{"compound": "gaseous hfac", "system": "name: the neutral radical of the hexafluoroacetylacetonato ligand", "method": "ωB97X-D3(BJ)", "Hirshfeld charge per O atom [e]": -0.18, "least positive Hirshfeld partial charge on a single carbon atom bearing no hydrogen [e]": 0.12, "maximum Hirshfeld charge on a single C atom with no attached H [e]": 0.24, "Hirshfeld partial charge on the CH unit [e]": 0.11, "least positive Hirshfeld partial charge among the fluorine atoms [e]": -0.08, "maximum F partial atomic charge (Hirshfeld) [e]": -0.07}
{"compound": "gaseous O2CH⁻", "system": "singlet, anion of: the neutral radical of the formato ligand", "method": "ωB97X-D3(BJ)", "Hirshfeld charge per O atom [e]": -0.48, "Hirshfeld partial charge on the CH unit [e]": -0.04}